{"formula": "CrPN₃", "sg": "Amm2", "xc": "r²SCAN", "Cr 3d projected DOS at the Fermi level (states/eV per Cr atom)": 0.54, "P 3p projected DOS at the Fermi level (states/eV per P atom)": 0.034, "N 2p projected DOS at the Fermi level (states/eV per N atom)": 0.16}